Simulation summary

DFT (PBE) predicts that L12 Ir3Ta has a bulk modulus of 327 GPa.

DFT (PBEsol) predicts that Al2MnTe4 [I-42m] ([001]–[100] shear strain: +1.8%) has a net magnetic moment of 0.00 μB/atom.

DFT (PBE) predicts that PtNi [Pm-3m] has a volume of 13.3 Å³/atom.

DFT (r2SCAN) gives ordered W0.75Mo0.25 [R-3m] a lattice constant a of 8.961 Å, a lattice constant c of 2.745 Å, a density of 16.90 g/cm³, a mean distance to the nearest neighbour of 2.744 Å, a shortest distance from W to its first shell of neighbours of 2.744 Å and a longest distance from W to its first shell of neighbours of 2.745 Å.

PET-OMAD-S (machine-learned potential) predicts that Sn2Ge3SiN8 [Cm] has a bulk modulus of 211 GPa.

DFT (LDA) gives Cu a density of states within about 0.2 eV of the Fermi level of 0.278 states/eV per atom, a mean Fermi velocity of 11.48 10⁵ m/s, a shear modulus (Hill average) of 68.71 GPa, a Young's modulus (Hill average) of 185.8 GPa, an elastic constant C11 of 246.4 GPa and an elastic constant C12 of 191.4 GPa. Experimentally, it has a shear modulus of 45 GPa (291 K), a Young's modulus of 124 GPa (bulk), a C11 of 170 GPa (fcc, single crystal, listed beside 0 K calculations) and a C12 of 121.4 GPa (cubic, single crystal, 298 K).

CHGNet 0.3.0 (machine-learned potential) gives Fe5Co4Pd [P4/mmm] (+1% biaxial strain in the (001) plane) an energy relative to the unstrained cell of 0.362 meV/atom and a mean in-plane stress, positive in tension of 0.415 GPa.

DFT (PBE) gives ordered NaTa0.5Nb0.5O3 [R3] (ε_biax = -1% in the (0001) plane) (remark: doubtful) a hole mass (harmonic mean over directions) of 2.489 m_e.

DFT (PBE) predicts that SnCd3HgPd3 [Pm] (ε_biax = +1% in the (100) plane) has a volume of 19.4 Å³/atom.

PET-OMat-S (machine-learned potential) gives CuAgCo2 [P-6m2] a formation energy of 0.34 eV/atom.

DFT (PBEsol) gives ordered PdCo3Ge0.5Si3.5 [Pm] a density of 7.041 g/cm³, a mean distance to the nearest neighbour of 2.282 Å, a lattice constant a of 7.922 Å, a lattice constant b of 3.136 Å, a lattice constant c of 7.997 Å and a β of the conventional cell of 97.23 °.

PET-OMAD-S+D3(BJ) (machine-learned potential) predicts that AuAg3I4 [P3m1] has a formation energy of -0.29 eV/atom.

DFT (PBE) gives a 2D sheet of GaSe an ionization energy of 5.82 eV.

PBE+U predicts that CrTi4Ba5O15 [Cmmm] has a formation energy of -3.32 eV/atom.

GLLB-SC gives ordered Cd0.5Zn0.5S [P3m1] (under uniaxial strain of +2% in the [0001] direction) a calculated band gap of 2.59 eV.

hybrid DFT (HSE06) predicts that orthorhombic PVO4 [Cmcm] (FM state) has a net magnetic moment of 0.33 μB/atom.

DFT (PBE) gives K4ZnAsP [R3m] a mean electron effective mass of 0.27 m_e.

GLLB-SC predicts that MgSr2BaGe2O8 [P-3m1] (ε_biax = -3% in the (0001) plane) has a mean electron effective mass of 0.47 m_e.

DFT (PBEsol) gives Zr2CO [P4/mmm] a bulk modulus of 237 GPa.

DFT (PBE) gives ordered Ge0.75Si0.25O2 [Cmmm] (ε_biax = +0.5% in the (100) plane) a lowest optical phonon at the zone centre (negative if imaginary) of 171.4 cm⁻¹, a mean electronic relative permittivity of 4.277 and a long-wavelength refractive index (mean over directions) of 2.068.

DFT (LDA) predicts that CeYCo4Si4 [C2/m] has a lattice constant a of 10.36 Å, a lattice constant b of 3.838 Å, a lattice constant c of 7.666 Å, a density of 6.770 g/cm³, a mean distance to the nearest neighbour of 2.385 Å and a β of the conventional cell of 111.8 °.

DFT (PBE) predicts that NbTa2Rb3O9 [P-3m1] has a mean electron effective mass of 0.41 m_e.

DFT (PBE) gives Mn2CuAgAs2 [Pm] (under uniaxial strain of +0.75% in the [100] direction) a lattice constant a of 7.207 Å, a lattice constant b of 3.618 Å, a lattice constant c of 7.901 Å, a density of 7.398 g/cm³, a mean distance to the nearest neighbour of 2.498 Å and a shortest distance from As to its first shell of neighbours of 2.413 Å.

DFT (PBE) gives As [Pm-3m] (remark: doubtful: the k-mesh, or the interpolation on it, may be too coarse) a shear modulus (Hill average) of 40.69 GPa, a Young's modulus (Hill average) of 104.1 GPa, an elastic constant C11 of 175.6 GPa and an elastic constant C12 of 30.04 GPa. In the lab, As (R-3m) shows a Young's modulus of 75.8 GPa.